{"compound": "the gas-phase dissociative ionization e⁻ + ReOF → ReO⁺ + F + 2 e⁻", "method": "CCSD(T)//ωB97X-D3(BJ)", "remark": "not checked against measurements; some of this molecule's thresholds have a large triples correction; a ground state's spin is unsure", "Eth (thermochemical, 0 K) [eV]": 14.27}